When a substitutional F impurity at the Cl site in a sheet of ZrSe$_{2}$Cl$_{2}$ (8.33% F) is calculated with DFT-HSE06, the calculated largest eigenvalue gap in the neighborhood of the Fermi level is 2.348 eV and the calculated energy gap between occupied and unoccupied states is 2.348 eV. When a substitutional Al impurity at the Hg site in CuHgF$_{5}$ (C2/m) (1 in 4) is calculated with DFT-HSE06 (remark: doubtful), the calculated largest eigenvalue gap in the neighborhood of the Fermi level is 1.973 eV.